Simulation summary

HSE06 hybrid DFT run on BaNiPb2 (space group Cmcm), +1% uniaxial strain along [100] finished: theoretical band gap = 0.00 eV
HSE06 hybrid DFT run on TiMo5Ir2 (space group P-4m2) finished: theoretical band gap = 0.00 eV
SOGGA run on RuIr6Ni (space group P4/mmm) finished: theoretical band gap = 0.00 eV
HSE06 hybrid DFT run on Ga5NAs2Sb2 (space group R3m) finished: theoretical band gap = 0.00 eV